DFT results

formula	space group	method	total magnetic moment per atom [Bohr magnetons per atom]
FeMn3Sb4	P-3m1, no. 164	r²SCAN	1.75